Computed values

Task: estimate the rVV10 result for Ge2H12Ga2N2 [P21/c].
Answer: lowest zone-center optical phonon frequency (negative if imaginary) 24.01 cm^-1

Task: estimate the DFT (r2SCAN) result for CdPbPSb [I212121].
Answer: ρ 6.220 g cm⁻³, average nearest-neighbour interatomic distance 2.672 angstrom, lattice constant a 6.227 angstrom, lattice constant b 6.351 angstrom, c-axis lattice parameter 12.75 angstrom and P-site bond length averaged over the 4 nearest neighbours 2.637 angstrom

Q: What does MACE-MPA-0 (machine-learned potential) give for Au6In5 [C2/m]?
A: The atomic volume is 22.0 Å³/atom.

Task: estimate the hybrid DFT (HSE06) result for Rb2LiAsF6 [Fm-3m] (-2.4% [001] uniaxial strain).
Answer: atomic volume 15.0 Å³/atom

Q: What does mBEEF give for Fe3Ni5 [R-3m]?
A: The magnetic moment is 1.48 μB per atom.

Task: estimate the hybrid DFT (HSE06) result for Hf4FeCuP2 [Pm].
Answer: computed Eg 0.00 eV

Q: What does SevenNet-l3i5 (machine-learned potential) give for Al2CoSn [P63/mmc]?
A: The atomic volume is 16.3 Å³/atom.

Q: What does r²SCAN+D3(BJ) give for Hf2S2SeTe [Cm] (at 4 GPa)?
A: The electronic DOS in a window of about ±0.2 eV centered on the Fermi energy is 0.056 states/eV per atom.

Q: What does PET-OMAD-S (machine-learned potential) give for Ca4Cu8SnGeAs6 [I-42m]?
A: The bulk modulus B is 82 GPa.

Q: What does DFT (r2SCAN) give for Sn5Pb2Si3 [Imm2] ((001) plane strained biaxially by -0.5%)?
A: The electronic DOS in a window of about ±0.2 eV centered on the Fermi energy is 0.147 states/eV per atom.

Task: estimate the DFT (r2SCAN) result for BaCuCrAs2 [I-4m2] (parallel spin alignment).
Answer: atomic volume 22.1 Å³/atom

Q: What does hybrid DFT (HSE06) give for Fe5CoRh2 [P4/mmm]?
A: The computed Eg is 0.00 eV.

Task: estimate the PET-OMAD-S (machine-learned potential) result for Ti4W5 [P-3m1] (+2% biaxial strain in the (10-10) plane, other dimensions held).
Answer: strain energy Es 15.01 meV per atom and average of the two in-plane principal stresses (tension taken as positive) 7.414 GPa

Q: What does hybrid DFT (HSE06) give for Hf3PdNi2 [P4/mmm]?
A: The heat of formation is -0.45 eV/atom.

As measured, BiSb (R-3m) has a density of 8.392 g/cm³ (284.15 K, specific gravity of Bi-Sb alloy).
Q: What does DFT-PBEsol give for BiSb [R3m]?
A: The lattice constant a is 4.431 angstrom, the c-axis lattice parameter is 11.36 angstrom, the ρ is 8.530 g cm⁻³ and the average nearest-neighbour interatomic distance is 3.009 angstrom.

Task: estimate the DFT (r2SCAN) result for Li3Au8 [C2/m].
Answer: ρ 14.65 g cm⁻³, average nearest-neighbour interatomic distance 2.824 angstrom, lattice constant a 9.107 angstrom, lattice constant b 4.022 angstrom, c-axis lattice parameter 10.22 angstrom and β angle of the conventional unit cell 104.9 deg

Task: estimate the vdW-DF-C09 result for SnGeBi4Te8 [Cm] (+1.5% uniaxial strain along [010]).
Answer: atomic volume 32.8 Å³/atom

Q: What does AM05 give for MoRu2 [C2/m] (+1% [100] uniaxial strain)?
A: The atomic volume is 14.0 Å³/atom.

Q: What does DFT-PBEsol give for digallium pentatelluride [I4/m] (remark: doubtful)?
A: The average electron effective mass is 0.15 mₑ.

Q: What does hybrid DFT (HSE06) give for ThBi [Imma] (remark: doubtful: it includes the strain energy of another functional's geometry)?
A: The heat of formation is -0.41 eV/atom.

Q: What does DFT-PBEsol give for Ti4WC4N [R-3m]?
A: The atomic volume is 9.8 Å³/atom.

Task: estimate the DFT-PBEsol result for In3Ga3NP4As [P1] (-1.5% biaxial strain in the (010) plane).
Answer: computed smallest valence-to-conduction band gap at the same k-point 0.315 eV

Task: estimate the hybrid DFT (HSE06) result for MoBr4 [C2/m] (+0.8% uniaxial strain along [001]).
Answer: magnetic moment 0.20 μB per atom

Task: estimate the hybrid DFT (HSE06) result for TaWNb2Si4Sb4 [I4mm].
Answer: computed Eg 0.00 eV